Calculated properties

When Mn3NiAl4 (C2/m) is calculated with r²SCAN, the volume is 13.3 Å³/atom. We ran HSE06 on TiNbN (P4/nmm) and found that its volume is 12.6 Å³/atom.